Simulation summary

When OsCp2 adsorbed on bare Cu(111) (coverage 1.14 per nm², intact) is calculated with r2SCAN+rVV10, the surface deformation energy is 0.01 eV, the distortion energy of the adsorbate, E_dist,ads is 0.00 eV, the interaction energy of the deformed adsorbate and surface is -0.77 eV and the non-local dispersion part of the adsorption energy is -0.52 eV.
We ran r2SCAN+rVV10 on phenol adsorbed on bare NiSi(010), in the setting Pnma, whose b is the shortest axis (coverage 0.89 per nm², intact) (remark: the thin slab distorts; the surface is metastable, as it has a lower form) and found that its surface deformation energy is 0.44 eV, its distortion energy of the adsorbate, E_dist,ads is 2.76 eV, its interaction energy of the deformed adsorbate and surface is -4.97 eV and its non-local dispersion part of the adsorption energy is -0.62 eV.
We ran r2SCAN+rVV10 on AlEt3 adsorbed on bare α-Al2O3(0001) (coverage 0.73 per nm², intact) (remark: at best metastable, as a reacted form is lower in r2SCAN+rVV10) and found that its surface deformation energy is 1.52 eV, its distortion energy of the adsorbate, E_dist,ads is 2.05 eV, its interaction energy of the deformed adsorbate and surface is -6.55 eV and its non-local dispersion part of the adsorption energy is -0.67 eV.
We ran r2SCAN+rVV10 on PhSH adsorbed on TiN(111), with a full layer of NH in the places of the next N (non-dissociative adsorption, θ = 1.08 nm⁻²) (remark: an idealized termination) and found that its surface deformation energy is 0.04 eV, its distortion energy of the adsorbate, E_dist,ads is 0.08 eV, its interaction energy of the deformed adsorbate and surface is -0.73 eV and its non-local dispersion part of the adsorption energy is -0.45 eV.
When HCl adsorbed on bare zinc-blende ZnS(110) (non-dissociative adsorption, θ = 0.82 nm⁻²) is calculated with r2SCAN+rVV10, the surface deformation energy is 0.16 eV, the distortion energy of the adsorbate, E_dist,ads is 0.07 eV, the interaction energy of the deformed adsorbate and surface is -0.82 eV, the non-local dispersion part of the adsorption energy is -0.14 eV, the ΔZPE of adsorption is 0.04 eV and the top harmonic vibrational wavenumber of the adsorbate is 2024 cm^-1.
When SiF4 on a free-standing graphene monolayer (non-dissociative adsorption, θ = 0.77 nm⁻²) is calculated with r2SCAN+rVV10, the surface deformation energy is 0.00 eV, the distortion energy of the adsorbate, E_dist,ads is 0.00 eV, the interaction energy of the deformed adsorbate and surface is -0.26 eV, the non-local dispersion part of the adsorption energy is -0.16 eV, the ΔZPE of adsorption is 0.01 eV and the top harmonic vibrational wavenumber of the adsorbate is 1022 cm^-1.
We ran r2SCAN+rVV10 on W(CO)6 adsorbed on bare cubic TaN(100), distorted (coverage 0.65 per nm², intact) (remark: a lower magnetic state wasn't used; the thin slab distorts; the surface is metastable, as it has a lower form) and found that its surface deformation energy is 3.13 eV, its distortion energy of the adsorbate, E_dist,ads is 4.02 eV, its interaction energy of the deformed adsorbate and surface is -10.62 eV and its non-local dispersion part of the adsorption energy is -0.98 eV.
We ran r2SCAN+rVV10 on C2H6 on the (101) surface of α-cristobalite SiO2 carrying 4.9 Si–CH3 groups per nm² (non-dissociative adsorption, θ = 0.61 nm⁻²) and found that its surface deformation energy is 0.01 eV, its distortion energy of the adsorbate, E_dist,ads is 0.00 eV, its interaction energy of the deformed adsorbate and surface is -0.20 eV and its non-local dispersion part of the adsorption energy is -0.15 eV.
When HfCl4 on unterminated Si(111)-(2×2) adatom/rest-atom surface (non-dissociative adsorption, θ = 0.65 nm⁻²) is calculated with r2SCAN+rVV10 (remark: partly dissociated, with a bond stretched by over 18%; at best metastable, as a reacted form is lower in r2SCAN+rVV10), the surface deformation energy is 0.34 eV, the distortion energy of the adsorbate, E_dist,ads is 2.78 eV, the interaction energy of the deformed adsorbate and surface is -4.34 eV, the non-local dispersion part of the adsorption energy is -0.43 eV, the ΔZPE of adsorption is 0.01 eV and the top harmonic vibrational wavenumber of the adsorbate is 385 cm^-1.
We ran r2SCAN+rVV10 on Ta(NMe2)5 adsorbed on bare Ge(100), with buckled dimers (p(2×2)) (non-dissociative adsorption, θ = 0.78 nm⁻²) (remark: partly dissociated, with a bond stretched by over 18%; at best metastable, as a reacted form is lower in r2SCAN+rVV10) and found that its surface deformation energy is 0.44 eV, its distortion energy of the adsorbate, E_dist,ads is 1.34 eV, its interaction energy of the deformed adsorbate and surface is -3.26 eV and its non-local dispersion part of the adsorption energy is -0.75 eV.
We ran r2SCAN+rVV10 on atomic Cl adsorbed on bare amorphous HfO2 (0.84/nm² coverage) (remark: one small patch, and a learned potential made the glass) and found that its surface deformation energy is 0.74 eV, its interaction energy of the deformed adsorbate and surface is -2.60 eV, its non-local dispersion part of the adsorption energy is -0.16 eV, its ΔZPE of adsorption is 0.03 eV and its top harmonic vibrational wavenumber of the adsorbate is 257 cm^-1.
When hydroxylated wurtzite ZnO(10-10) with 3.0 terminal OH, 3.0 bridging OH and 3.0 H2O per nm², with BF3 adsorbed (non-dissociative adsorption, θ = 0.75 nm⁻²) is calculated with r2SCAN+rVV10, the surface deformation energy is 1.03 eV, the distortion energy of the adsorbate, E_dist,ads is 1.86 eV, the interaction energy of the deformed adsorbate and surface is -4.48 eV, the non-local dispersion part of the adsorption energy is -0.18 eV, the ΔZPE of adsorption is 0.03 eV and the top harmonic vibrational wavenumber of the adsorbate is 1220 cm^-1.
When acetic acid adsorbed on Si0.5Ge0.5(100)-(2×1), with one Cl on each dimer atom (coverage 0.82 per nm², intact) is calculated with r2SCAN+rVV10 (remark: one random arrangement of the alloy), the surface deformation energy is 0.22 eV, the distortion energy of the adsorbate, E_dist,ads is 0.03 eV, the interaction energy of the deformed adsorbate and surface is -0.72 eV and the non-local dispersion part of the adsorption energy is -0.28 eV.
We ran r2SCAN+rVV10 on SiMe3(OH) adsorbed on bare Ru(0001) (non-dissociative adsorption, θ = 0.99 nm⁻²) and found that its surface deformation energy is 0.04 eV, its distortion energy of the adsorbate, E_dist,ads is 0.07 eV, its interaction energy of the deformed adsorbate and surface is -1.21 eV and its non-local dispersion part of the adsorption energy is -0.48 eV.
We ran r2SCAN+rVV10 on W(NtBu)2(NMe2)2 adsorbed on bare bixbyite In2O3(111) (coverage 0.56 per nm², intact) and found that its surface deformation energy is 0.43 eV, its distortion energy of the adsorbate, E_dist,ads is 1.54 eV, its interaction energy of the deformed adsorbate and surface is -4.70 eV and its non-local dispersion part of the adsorption energy is -1.13 eV.
We ran r2SCAN+rVV10 on SiMe3Cl adsorbed on bare rutile TiO2(110) (non-dissociative adsorption, θ = 0.87 nm⁻²) (remark: at best metastable, as a reacted form is lower in r2SCAN+rVV10) and found that its surface deformation energy is 0.10 eV, its distortion energy of the adsorbate, E_dist,ads is 0.05 eV, its interaction energy of the deformed adsorbate and surface is -1.08 eV and its non-local dispersion part of the adsorption energy is -0.43 eV.